Calculated properties

interstitial O near the Al<sub>2</sub>O<sub>3</sub>/In<sub>0.5</sub>Ga<sub>0.5</sub>As(001) interface, the In<sub>0.5</sub>Ga<sub>0.5</sub>As being As-terminated, 8.6 Å into the In0.5Ga0.5As from interface 1, the upper As-terminated (001) face of In0.5Ga0.5As against Al2O3, bonded to 1 As + 1 Ga at charge 0, bonded to 2 Ga + 2 In at charge -2; HISS (remark: one site in one model; one charge is only metastable; its depth differs with its charge; the same calculation in HSE06 missed its lab check); 0/-2 CTL relative to the In<sub>0.5</sub>Ga<sub>0.5</sub>As VBM: 1.34 eV